| Compound | Space group | System | Theory | Remark | E_vac − E_CBM [eV] |
|---|---|---|---|---|---|
| AgAuK2O4 | Amm2, No. 38 | (010)-oriented surface, t_film = 6.4 Å | GGA-PBEsol | - | 3.97 |
| FrTlCl3 | - | (110) film, about 8 Å thick, with Br for the outermost Cl | HSE06 hybrid DFT | - | 4.44 |
| Si3Ge2Sn | Cm, No. 8 | (010)-oriented surface, H-terminated 8.0 Å slab | rSCAN | - | 3.43 |
| Zn2CaSb2 | Amm2, No. 38 | (110)-oriented surface, t_film = 12.2 Å | optPBE-vdW | doubtful: the cells may differ in a second way, such as a distortion that only some of them made, so their differences needn't come from the stated change | 3.83 |
| InTl4Br5 | I4/m, No. 87 | (110)-oriented surface, t_film = 14.6 Å | SCAN+rVV10 | - | 2.89 |
| Ag2NaAsO4 | I-42m, No. 121 | (100)-oriented surface, t_film = 12.3 Å | r²SCAN+D3(BJ)-ATM | - | 5.16 |
| W3Mo2S10 | - | neutral S vacancy (site 4 of 5) in a sheet, 30-atom cell | GGA-PBEsol | - | 4.69 |
| Cs2Al2P2S | C2/m | (110) surface, 11.2 Å film | GGA-PBEsol | - | 1.34 |
| lithium metaplumbate | - | film, in (010) orientation,, with a thickness of about 14 Å | vdW-DF-cx | - | 4.36 |
| Ga2Al3As2Sb3 | R3m | (11-20) surface, 4.2 Å film | HSE06 hybrid DFT | - | 3.50 |
| Ga6P5As | P31m, No. 157 | (10-10)-oriented surface, t_film = 17.4 Å | HSE06 hybrid DFT | - | 3.62 |
| Be3N2 | P63/mmc | (10-10) surface, 4.9 Å film | SCAN+rVV10 | - | 2.05 |
| GeSc2Te4 | I-4m2, No. 119 | (100)-oriented surface, t_film = 5.8 Å | r2SCAN meta-GGA | - | 4.13 |
| CsTlO2 | R-3m | (11-20) surface, 3.5 Å film | HSE06 hybrid DFT | - | 1.88 |
| BaCu2Se2 | Pnma | (001) surface, 21.3 Å film | AM05 | - | 1.63 |
| Mg3S2Se | Immm | (100) surface, 3.7 Å film | r²SCAN+SOC | - | 3.08 |